Computed values

Compound  Symmetry  Theory  Result
Co<sub>2</sub>HfGe  Fm-3m  r²SCAN  mass per unit volume 11.41 g cm⁻³; energy relative to competing phases 33 meV atom⁻¹; cohesive energy 5.37 eV atom⁻¹; density of states at the Fermi energy 0.17 per eV per atom
KSc<sub>6</sub>Zr<sub>2</sub>N<sub>9</sub>  Cmmm  r²SCAN  mass per unit volume 4.33 g cm⁻³; energy relative to competing phases 147 meV atom⁻¹; cohesive energy 6.23 eV atom⁻¹
CsPb<sub>14</sub>GdS<sub>16</sub>  P4/mmm  r2SCAN+rVV10  mass per unit volume 7.19 g cm⁻³; energy relative to competing phases 42 meV atom⁻¹; cohesive energy 3.85 eV atom⁻¹
Pd<sub>6</sub>GaSb  P4/mmm  r²SCAN  mass per unit volume 11.18 g cm⁻³; energy relative to competing phases 26 meV atom⁻¹; cohesive energy 4.19 eV atom⁻¹; density of states at the Fermi energy 0.26 per eV per atom
Sr<sub>4</sub>SiTeS  I2<sub>1</sub>2<sub>1</sub>2<sub>1</sub>  r2SCAN+rVV10  mass per unit volume 4.08 g cm⁻³; energy relative to competing phases 102 meV atom⁻¹; cohesive energy 3.99 eV atom⁻¹
Tl<sub>2</sub>ZnSiS<sub>4</sub>  I-4  r2SCAN+rVV10  mass per unit volume 5.47 g cm⁻³; energy relative to competing phases 58 meV atom⁻¹; cohesive energy 3.64 eV atom⁻¹
YCu<sub>6</sub>O<sub>8</sub>  Fm-3m  r²SCAN  mass per unit volume 5.06 g cm⁻³; energy relative to competing phases 57 meV atom⁻¹; cohesive energy 4.59 eV atom⁻¹; density of states at the Fermi energy 0.09 per eV per atom
Ca<sub>2</sub>MgPd<sub>13</sub>Si<sub>2</sub>  P4/mmm  r²SCAN  mass per unit volume 8.87 g cm⁻³; energy relative to competing phases 37 meV atom⁻¹; cohesive energy 4.40 eV atom⁻¹; density of states at the Fermi energy 0.29 per eV per atom